Computed values

GeH<sub>4</sub> adsorbate on dimerized Si<sub>0.5</sub>Ge<sub>0.5</sub>(100), 2×1 reconstruction, every dimer atom carrying exactly one H, non-dissociative adsorption, θ = 0.82 nm⁻² by r²SCAN+rVV10 (remark: one random arrangement of the alloy) -> d<sub>min</sub>(Ge_ads···H_surf), nonbonded 3.08 Å, largest change in d(Ge–H) from the free to the adsorbed molecule 0.006 Å